Calculated properties

(0001)-oriented wurtzite Al0.67Sc0.33N between shorted (110)-oriented tungsten electrodes, 8 cation planes thick, ordered alloy with zigzag chains of the rarer cation, bcc W strained to fit the film, abrupt single-domain model, with 2/3 N added for each outermost cation at its top interface, polarized toward the top interface by RPBE on r2SCAN+rVV10 geometries (remark: not checked against measurements; includes any change in the interface's reconstruction) → excess-N formation energy E_f relative to the stoichiometric interface (μ_N from N2 at 0 K, uncorrected) -1.48 eV per N added
adsorbate-free Al (111) facet, surface Al atom (bonded to 9 Al, and to O of the adsorbate; 0.1 Å above the adsorbate-free surface's top heavy atom; one of 3 alike) beside reacted N2O (split into N2 (with no bond to the surface) and O (on Al)), coverage 0.91 per nm² by r2SCAN ΔSCF on r2SCAN+rVV10 geometries (remark: its lab check passed, but had no case like this; other products may be lower) → Al 2p3/2 binding energy (referenced to the Fermi level, calibrated to one measured line) 73.13 eV, Al 2p3/2 core-level shift with respect to the substrate line 0.48 eV, initial-state Al 2p3/2 chemical shift referenced to the substrate signal 0.39 eV, final-state component of the Al 2p3/2 CLS (referenced to the substrate line) 0.09 eV
SiH2(NEt2)2 adsorbed on bare β-Ga2O3(010), coverage 0.49 per nm², intact by r2SCAN+rVV10 (remark: partly dissociated, with a bond stretched by over 18%; the surface is metastable, as it has a lower form; at best metastable, as a reacted form is lower in r2SCAN+rVV10) → q_ads (Bader, net) 0.54 e, vacuum energy level shift on adsorption -0.87 eV
gaseous Zr(tBu)(OMe)3⁻, doublet, anion of: (tert-butyl)trimethoxozirconium by ωB97X-D3(BJ) (remark: the ion is at best metastable) → largest ∠O–Zr–O 155 degrees
Pt(111) (clean surface), ordered monolayer of the carboxylic acid C19H38O2 (R-COOH → RCOO* + ½ H2, R = octadecyl), 5 molecules per nm², 1 per cell by optB88-vdW on rev-vdW-DF2 geometries (remark: not checked against measurements; noisy by about 0.05 eV) → work function Φ of the uncoated substrate 5.99 eV
gas-phase dissociative ionization e⁻ + SnMe(OMe)2 → Sn(OMe)2⁺ (rearranged) + CH3 + 2 e⁻ by CCSD(T)//ωB97X-D3(BJ) (remark: not checked against measurements) → minimum energy thermochemically required for the reaction at 0 K 9.18 eV
interstitial hydrogen in amorphous indium hafnium oxide (In:Hf = 5:1), mean over sites by r2SCAN meta-GGA (remark: a learned potential made the glass; not checked against measurements; the RPA puts such levels lower in energy; some of its traps are shallow in r2SCAN, and may ionise in a larger cell) → (1+/1−) defect level below the bottom of the conduction band -0.82 eV, E_c − E(+1/-1), both charge states taken after any downhill hop -0.79 eV
a-InGaZnO (In:Ga:Zn = 2:1:3), Zn atom (bonded to 4 O; 2.91 Å from the defect) at an O vacancy holding one H (charge +1; as H on metal; the missing O was bonded to 2 In and 2 Zn; nearest metals Zn at 2.0 Å, In at 2.3 Å, In at 2.3 Å, Zn at 3.0 Å and Zn at 3.1 Å) by r2SCAN meta-GGA (remark: such values missed their lab check; a learned potential made the glass) → ⁶⁷Zn NQCC (C_Q) 18.6 MHz, asymmetry η_Q of the quadrupole coupling tensor 0.37
bare CoSi2(111), ending in a Si-Co-Si trilayer, ordered monolayer of the amine C12H27N (R-NH2 → RNH2*, R = dodecyl), 3.28 molecules per nm², 2 per cell by r2SCAN+rVV10 on rev-vdW-DF2 geometries (remark: this kind of calculation missed its lab check; such changes were mostly too negative) → work function change upon coating -2.93 eV
Cr at the bcc Mo Σ13 (431)[-111] symmetric tilt boundary, one solute atom per 1.01 nm² by r2SCAN meta-GGA (remark: this method missed its lab check) → segregation energy at the most stable site, relative to a substitutional site in bulk Mo (negative = favorable segregation) -0.49 eV
low quartz (silicon(IV) oxide), C–Na complex (C_O–Na_i), charge 0, spin 1/2, about C1 symmetry, nucleus: O with 2 Si at 1.61 to 1.62 Å, 2.79 Å from the atom with the most spin by HSE06 hybrid DFT → ¹⁷O principal hyperfine coupling constant (smallest in magnitude) 0.86 MHz, intermediate-magnitude principal value of the ¹⁷O hyperfine tensor 0.91 MHz, ¹⁷O principal hyperfine coupling constant (largest in magnitude) -13.9 MHz, core spin-polarisation contribution to A_iso(¹⁷O) 3.87 MHz
the aqueous cleavage of the Si-N bond of SiF2-NH in the ring SiF2NH(SiH2NH) (a cluster model of silicon nitride) by HF2⁻, 3 further explicit waters, etchant at 1 mol/L, associative path by ωB97M-V/C-PCM//B3LYP-D4 (remark: this method missed its lab check; the change with temperature is unreliable; rough, as its top isn't a saddle; ωB97M-V's Si-N barriers are far below those from measured etch rates) → log10 k (Eyring, per bond, k in s⁻¹, 80 °C, 1 M etchant) 6.8
Nd-substituted polar orthorhombic HfO2 with Nd on 6.25% of cation sites and 1.56% of the O sites vacant to compensate it, clamped to the polar phase's (001) plane at -2% biaxial strain, in its own lowest orientation, one quasi-random Hf30Nd2O63 cell by HSE06 on r2SCAN+rVV10 geometries (remark: not checked against measurements; 4f levels left out) → calculated VBM–CBM gap (counting any defect levels) 5.00 eV
Ti adatom on Ag(110) by transition-state theory on RPBE with r2SCAN+rVV10's prefactor (remark: the same calculation in r2SCAN+rVV10 missed its lab check on barriers; the adatom is metastable, as it's lower once it enters or rearranges the surface) → single-path hopping rate in the second most favorable direction at 25 °C 3.1e-09 s⁻¹, single-path hopping rate in the second most favorable direction at 100 °C 5.7e-05 s⁻¹, single-path hopping rate in the second most favorable direction at 250 °C 4.0 s⁻¹, single-path hopping rate in the second most favorable direction at 400 °C 2000 s⁻¹
amorphous Ga-Zn-O with Ga:Zn = 1:1, O atom (bonded to 2 Ga and 2 Zn; to 2 Ga and 1 Zn without the defect; 2.68 Å from the defect) at an O vacancy holding two H (charge +2; as one H on metal and a hydroxyl; the missing O was bonded to 2 Ga and 1 Zn; nearest metals Zn at 1.7 Å, Ga at 1.8 Å, Ga at 3.0 Å, Ga at 3.1 Å and Ga at 3.6 Å) by LAK on r2SCAN geometries (remark: such values missed their lab check; a learned potential made the glass; includes a lasting rearrangement of the glass) → C_Q(¹⁷O) 2.52 MHz
dissociation of adsorbed AlHCl2 into AlHCl* and Cl* on Al-terminated NiAl(100) by r2SCAN+rVV10//rev-vdW-DF2 (remark: this method puts whole depositions too far uphill) → energy of reaction with all species adsorbed separately -0.35 eV